DFT results

ordered PtGe₀.₅Si₀.₅ (010) surface in Pmc2₁, film thickness 12.0 Å
functional: HSE06
work function: 4.59 eV

MgBe₃C₄N₈ in I222
functional: GGA-PBEsol
calculated band gap: 3.75 eV